[ωB97M-V//ωB97X-D3(BJ)] gaseous Nb(SiMe3)F4, name: tetrafluoro(trimethylsilyl)niobium: weight of Nb-centered 4d orbitals in the vertical-ionization hole orbital = 34 %, weight of Si-centered 3p orbitals in the vertical-ionization hole orbital = 28 %, weight of C-centered 2p orbitals in the vertical-ionization hole orbital = 11 %, weight of F-centered 2p orbitals in the vertical-ionization hole orbital = 7 %, weight of Nb-centered 5s orbitals in the vertical-ionization hole orbital = 6 %, weight of H-centered 1s orbitals in the vertical-ionization hole orbital = 6 %